m-HfO2, W–H defect pair (W_Hf–H_i), overall spin moment 2 μB when the defect charge is -1, 1 μB when it is -2, metastable arrangement when it is -2 | DD-r2SCAN | mass-weighted displacement ΔQ between the charge states (-1/-2) 3.93 amu^½ Å | largest displacement of an atom between the charge states (-1/-2) 0.38 Å
hydrogen interstitial near the heterointerface of an amorphous HfO2 film on amorphous SiO2, d = 0.1 Å from interface 1 into a-HfO2, bonding: 1 O (q = +1), 1 Si (q = -1) | HSE (remark: one site in one model; a metastable level; includes a wider rearrangement of the stack; the H stays a proton, with its electrons on the stack's own atoms; not converged with the cell's size; this method missed its lab check; includes rebonding) | mass-weighted displacement ΔQ between the charge states (0/-1) 22.9 amu^½ Å